formula & space group & system & theory & remark & result \\
\hline
gaseous HfOI & - & name: iodooxohafnium & ωB97M-V without VV10//ωB97X-D3(BJ) & not checked against measurements & static electronic polarizability (αxx + αyy + αzz)/3 15.6 Å3 \\
isolated slab with 8 metal-atom layers built from bulk ferroelectric Pca21 ZrO₂ in the (101) orientation & - & polar axis c, with 3 H2O taken up on each face per 37 Å² cell & r²SCAN+rVV10 & not checked against measurements; it may have no barrier to the lower form; only metastable & average bond length of 3-fold coordinated O at the positive polar surface 2.11 Å; avg. Bader charge of O (CN = 3, +P surface) -1.32 e; average cation–OH bond length for 1-fold coordinated OH on the positive polar surface 2.13 Å; ⟨q_Bader⟩ for OH coordinated by 1 cation on the positive polar face -0.70 e; average M–(μ_2-OH) bond length at the P+ surface 2.19 Å; average Bader charge of OH coordinated to 2 cations on the positively polarized surface -0.70 e \\
otherwise H-passivated Si(001)-(2×1) surface & - & band of the twist of BH2 bonded to Ge and Si (mixed with the wag of H bonded to B and Si; one mode per cell) at the reacting site after the step B2H6(g) → BH3* + BH3(g) (at the two atoms of one dimer (bare Si and bare Ge)), 2.4 nm² cell & GGA-PBEsol & not checked against measurements; the product may have lower forms & IR intensity per cell from the dynamic dipole normal to the surface 0.0 km/mol \\
Cu substituting for Al at the metastable form of the coincidence interface of Al-terminated θ-CuAl2(001) with N-terminated WC-type TaN(0001) & - & one antisite atom per 1.08 nm², matched at 3:15 surface cells, rotated by 15°, TaN strained by 0.1% and -3.7% & GGA-PBEsol & not checked against measurements; an idealized interface, with no sites tried inside the TaN; the clean interface may be only metastable; a lower structure may exist & minimum segregation energy over all sites, relative to a substitutional site in bulk CuAl₂ (negative if bound) -0.82 eV \\
decomposition of adsorbed CH₃CH(CH₂)NC(CH₃)NC(CH₂)CH₂ to adsorbed CH₃C(N)NC(CH₂)CH₂ and adsorbed CH₃CHCH₂ on the Cu(111) surface & - & - & harmonic transition-state theory on optB88-vdW//rev-vdW-DF2 & the same calculation in rev-vdW-DF2 missed its lab check on barriers & log10(kf/s⁻¹) at 200 °C 0.6; log10(kf/s⁻¹) at 300 °C 2.9; log10(kf/s⁻¹) at 400 °C 4.6; common logarithm of the rate constant of the back reaction in s⁻¹ per site, at 300 °C and unit coverages 4.8 \\
amorphous In-Ga-Zn oxide (In:Ga:Zn = 1:3:6) & - & O atom (neighbours Ga at 1.90 Å (which has 4 O), Zn at 1.96 Å (3 O), Zn at 2.03 Å (5 O), Zn at 2.07 Å (3 O); 2.93 Å from the defect) at an O vacancy (charge 0; the missing O was bonded to 1 Ga and 3 Zn; nearest metals Ga at 1.6 Å, Zn at 1.6 Å, Zn at 1.9 Å, Zn at 2.5 Å and Zn at 3.3 Å) & r²SCAN & such values missed their lab check; a learned potential made the glass & ¹⁷O quadrupole coupling constant (C_Q) 3.13 MHz; quadrupolar asymmetry parameter ηQ 0.74 \\
amorphous Al2O3 on amorphous InGa3Zn2O8 & - & O vacancy (charge 0; 5.2 Å into the amorphous Al2O3 from the interface; nearest its centre are Al at 1.6 Å, Al at 2.0 Å and Al at 2.1 Å) in a stack & PBEsol on HSE06 geometries & atoms' shifts narrowly missed their lab check; one small model of the interface & defect-induced ΔEB(O 1s) (initial state, one atom 2.6 Å from the defect center, lower of 2 distinct values there) -0.04 eV; initial-state O 1s core-electron binding energy shift (ΔCEBE) induced by the defect on one atom lying 2.6 Å from its centre, the higher in value of 2 classes at that radius 0.19 eV; defect-induced ΔEB(O 1s) (initial state, one atom 2.7 Å from the defect center, lower of 2 distinct values there) -0.01 eV; initial-state O 1s core-electron binding energy shift (ΔCEBE) induced by the defect on one atom lying 2.7 Å from its centre, the higher in value of 2 classes at that radius 0.11 eV; O 1s ΔBE due to the defect (initial state, single atom, r = 2.9 Å from the defect centre) -0.06 eV; O 1s ΔBE due to the defect (initial state, single atom, r = 3.0 Å from the defect centre) 0.10 eV \\
3-layer stack of MoSi2N4 in AbBcBbA CaAbAaC AcCbCcA stacking & - & sites lettered from the bottom, anions in capitals & LDA & not checked against measurements & average electrostatic potential at the atoms of layer 2 relative to those of layer 1 (layers numbered from the bottom) -125.9 mV; average electrostatic potential at the atoms of layer 3 relative to those of layer 2 (layers numbered from the bottom) -4.4 mV \\
clean Mo(110) & - & C atom (bonded to O and Ru, and to 3 Mo of the surface; one of 3 alike) of intact adsorbed tricarbonyl(1,3-cyclohexadiene)ruthenium, coverage 0.89 per nm² & PBEsol ΔSCF on r²SCAN+rVV10 geometries & not checked against measurements & core-level C 1s binding-energy shift (relative to C bonded to O and Ru in gaseous Ru(chd)(CO)3, after adding the adsorbate-free surface's work function) -3.28 eV \\
the aqueous equilibrium [Mn(H2O)6]²⁺ + C2H4O7P2⁴⁻ ⇌ [Mn(C2H4O7P2)(H2O)4]²⁻ + 2 H2O & - & ligand, in any protonation state: 1-hydroxyethane-1,1-diphosphonate & r²SCAN-D4/SMD//B3LYP-D4 with 12 explicit outer waters & the same calculation in ωB97M-V/SMD missed its lab check; the method's mean absolute error on like measurements is 1.9 log units & lg K for complex formation at 25 °C 15.4 \\
layered hexagonal (held flat) AlN with Gd on 8.33% of the cation sites & - & clamped to the wurtzite phase's (0001) plane at 0% biaxial strain, one quasi-random Al44Gd4N48 cell & r²SCAN+rVV10 & not checked against measurements & a lattice parameter 3.169 Å; lattice parameter c 4.560 Å \\
amorphous HfO₂ surface at a coverage of 6.7 OH per nm² & - & surface Hf atom (bonded to 5 O, and to O of the adsorbate; 2.4 Å below the adsorbate-free surface's top heavy atom) beside intact adsorbed CF3COOH, coverage 0.84 per nm² & PBEsol ΔSCF on r²SCAN+rVV10 geometries & its lab check passed, but had no case like this; one small patch, and a learned potential made the glass; its calibration, in a metal, may not carry over; at best metastable, as a reacted form is lower; a bond of the surface opens; less sure for a transition metal in a compound & Hf 4f7/2 XPS peak position on a binding-energy scale zeroed at the adsorbate-free surface's vacuum level and calibrated with one measured line 20.46 eV \\
isolated slab with 8 metal-atom layers built from bulk ferroelectric Pca21 Hf₀.₅Zr₀.₅O₂ in the (110) orientation & - & polar axis c, Hf and Zr in alternate planes, in-plane lattice relaxed, with areas as cut, bare & r²SCAN+rVV10 & not checked against measurements & mean cation q_Bader (cation layer 1 from the surface, two-face average) 2.59 e; mean cation q_Bader (cation layer 2 from the surface, two-face average) 2.66 e; mean cation q_Bader (cation layer 3 from the surface, two-face average) 2.67 e; mean cation q_Bader (cation layer 4 from the surface, two-face average) 2.67 e \\
aqueous half-reaction [Sb(OH)5(H2O)] + 2 H⁺ + 2 e⁻ ⇌ [Sb(OH)3] + 3 H2O & - & - & PBE0-D3(BJ)/SMD//B3LYP-D4 with no outer waters & the same calculation in ωB97M-V/SMD missed its lab check; the method's mean absolute error on like measurements is 0.38 V & standard redox potential (vs. SHE) 0.84 V \\
GaAs & F-43m & recoiling As atom, bonded to 4 Ga, 144-atom cell at 0 K, kicked about 3° off [100], 52° from pointing at a bonded neighbour, on a line that passes 1.9 Å from the Ga atom 4.3 Å ahead, one trajectory after a recoil of 13.1 eV & r²SCAN molecular dynamics & - & distance of the primary knock-on atom (PKA) from its initial position at 6.91 fs 0.40 Å; distance of the primary knock-on atom (PKA) from its initial position at 8.92 fs 0.51 Å; distance of the primary knock-on atom (PKA) from its initial position at 13.07 fs 0.73 Å; distance of the primary knock-on atom (PKA) from its initial position at 19.82 fs 1.06 Å; distance of the primary knock-on atom (PKA) from its initial position at 27.38 fs 1.39 Å; distance of the primary knock-on atom (PKA) from its initial position at 41.83 fs 1.95 Å \\
gaseous ReOF3⁻ & - & doublet, anion of: trifluorooxorhenium & ωB97X-D3(BJ) & - & largest ∠F–Re–O 180 degrees \\
anatase-phase TiO₂ with 1 Ti replaced by Be and 2 O replaced by F in a cell of 16 formula units & - & lowest arrangement found, stress-free, space group P1, the ideal anatase cell's axes a ≤ b & LDA & not checked against measurements & unit cell parameter a 3.736 Å; unit-cell dimension b 3.740 Å; c 9.433 Å; Vf.u. 32.95 Å3; maximum lattice angle deviation from 90° 0.3 degrees \\
o-HfO₂:Zr (Pca2₁, 25% of cations) with the dopants filling successive neighbouring cation planes stacked along [010] & - & stress-free, Hf24Zr8O64 cell, single domain, axis 1 the long one and 3 along the polarization as counted from fluorite & HSE & not checked against measurements & stiffness matrix element C11 378 GPa; stiffness matrix element C22 420 GPa; stiffness matrix element C33 412 GPa; stiffness matrix element C23 133 GPa; stiffness matrix element C13 107 GPa; stiffness matrix element C12 144 GPa \\
the gas-phase reaction SeEt2 → SeHEt + C2H4 & - & - & PBE0-D3(BJ) & not checked against measurements & reaction enthalpy ΔHr at T = 298 K 107.5 kJ mol⁻¹; ΔS_rxn at 298 K and 1 bar 166 J/(mol K) \\
amorphous carbon-doped silicon oxide (SiCOH) with a methyl/Si molar ratio of two thirds (represented by Si₂₇C₁₈O₄₅H₅₄) & - & one H2O molecule, at one cell's bottleneck, centred 1.61 Å from the nearest atom of the undisturbed glass, closest contact H to O 2.07 Å & PBE0-D3(BJ) on r²SCAN+rVV10 geometries & not checked against measurements; the glass is a bond-switching model; a lower path may be missing & permeation barrier (highest point on the lowest-barrier path through the glass, relative to the free gas) -0.07 eV; energy barrier for diffusion along the easiest path through the glass (highest point minus lowest-energy site) 0.32 eV \\
MgZnO2 & Pmc21 & Hf on Zn's site, an ordered alloy, in the growth that favours it most, with chemical potentials relative to the elements of -4.84 eV for Hf and 0 eV for Zn & r²SCAN with HSE06 band edges & the host itself is unstable; the chemical potentials are unsure; not checked against measurements & formation energy in the +2 charge state with the Fermi level at the valence band maximum -4.15 eV; defect formation energy E^f for a mid-gap Fermi level -0.28 eV \\
α-PbO₂-type TiO₂ co-doped with 1 Sr on Ti sites and 2 F on O sites in 8 formula units & - & lowest arrangement found, stress-free & r²SCAN+rVV10 & this method missed its lab check; the α-PbO2-type cell is partly reconstructed; these methods wrongly put other TiO2 phases below rutile; the α-PbO2-type cell's phonons weren't tested & total-energy difference (this phase minus rutile) -30.5 meV per formula unit \\
clean Ir(111) & - & surface Ir atom (bonded to 9 Ir, and to C of the adsorbate; 0.1 Å above the adsorbate-free surface's top heavy atom) beside intact adsorbed Ru(EtCp)2, coverage 0.98 per nm² & RPBE ΔSCF on r²SCAN+rVV10 geometries & its lab check passed, but had no case like this; partly dissociated, with a bond stretched by over 18%; at best metastable, as a reacted form is lower & Ir 4f7/2 core-electron binding energy (CEBE) from EF on a scale anchored to one measured line 60.66 eV; EB(Ir 4f7/2) − EB(substrate Ir 4f7/2) -0.14 eV \\
a-In–Ga–Zn–O with cation ratio In:Ga:Zn = 1:3:2 & - & H atom (neighbours Ga at 1.58 Å (which has 3 O); nearest O at 2.54 and 2.62 Å) at interstitial H (charge -1; as H on metal; nearest metals Ga at 1.6 Å, Ga at 2.5 Å, Zn at 2.8 Å, Zn at 2.9 Å and Zn at 3.4 Å) & r²SCAN & such values missed their lab check, which had only other elements; a learned potential made the glass; usually not the lowest form at this charge; includes a lasting rearrangement of the glass & ²H quadrupole coupling constant C_Q 0.068 MHz; quadrupolar asymmetry parameter ηQ 0.08 \\